| Crystal | Case | Method | Remark | Result |
|---|---|---|---|---|
| zinc blende ZnO with uncompensated vacancies on 4.17% of the O sites | stress-free, Zn48O46 cell | r²SCAN+rVV10 | - | volume per cation site 22.94 Å³ |
| InGaZnO₄ quenched into the amorphous state at 3 K ps⁻¹ | O atom (neighbours In at 2.06 Å (which has 6 O), In at 2.09 Å (5 O), In at 2.13 Å (6 O)), pristine, quenched model 4, 1 eV broadening, energies calibrated against the measured ZnO peak | LAK with a full core hole on r²SCAN geometries | such values missed their lab check; a learned potential made the glass | onset of the O K-edge absorption (where the cross-section reaches 0.25 Mb) 531.23 eV; centroid of the O K-edge absorption (over 528 to 548 eV) 538.39 eV; peak energy of the O K-edge absorption (1st of 3 peaks) 533.0 eV; peak energy of the O K-edge absorption (2nd of 3 peaks) 537.5 eV; peak energy of the O K-edge absorption (3rd of 3 peaks) 541.9 eV |
| the reaction CH3C(C)C(CH)CH2* → CH3C(C)C(C)CH2* + H* on Ru(10-15) | - | RPBE//rev-vdW-DF2 | - | activation barrier from the adsorbed reactant 0.01 eV |
| Br⁻ + SO₂⁺ ion-pair channel of gas-phase SO₂Br under electron impact | - | ωB97M-V//ωB97X-D3(BJ) | not checked against measurements | thermochemical threshold energy at 0 K 9.04 eV |